crystal	space group	case	theory	remark	theoretical electronic band gap [eV]
Sc4IrCoNi2 (11-20) surface	R-3m, rhombohedral	4.4-Å-thick slab	HSE06	-	0.00
Ge2Si3	C2/c	(001) surface, 9.3 Å film, hydrogen-capped	HSE06	-	2.01
LaPdGeP	P4/nmm, tetragonal	-	HSE12s	-	0.00
Ba2Pt	-	(11-20) slab, approx. thickness 9 Å, Cu instead of the outermost Pt	r2SCAN	-	0.00
Sr2CaGa2Ge2	Immm	(010) surface, 9.2 Å film	PBEsol	-	0.00
ordered TlCl0.6Br0.4 (010) surface	C2/m, monoclinic	8.8-Å-thick slab	LDA	-	2.85
CaBi2O6	P-31m, trigonal	-	PBEsol	doubtful: two programs disagree under PBEsol	1.20
Cs2RbGaF6 (110) surface	Fm-3m, cubic	12.9-Å-thick slab	HSE06	-	6.98
Rh2Sn3	P63/mmc, hexagonal	-	r²SCAN+D3(BJ)-ATM	-	0.00
Ti2Mo2N3 (100) surface	I4/mmm, tetragonal	8.4-Å-thick slab	HSE06	-	0.00
Rb2MgIBr3	C2/m, monoclinic	-	HSE06	-	4.39
Ca2Pd2Cu	-	(100) slab, about 7 Å thick, orientation given in the ordered crystal's axes, with barium in place of the outermost calcium	PBEsol	-	0.00